Compound & Case & Theory & Remark & Cluster binding energy per atom vs. separated adatoms on the surface (positive = bound) [eV] & Detachment energy of one atom to an isolated adatom [eV] & Eb = (E_slab + n E_atom − E_cluster/slab)/n [eV] \\
\hline
2-atom In cluster on the bare, p(2×2)-reconstructed Si(100) surface with buckled dimers & lowest-lying isomer found, unreacted with the support & r²SCAN+rVV10 & this method missed its lab check & 0.42 & 0.85 & 3.18 \\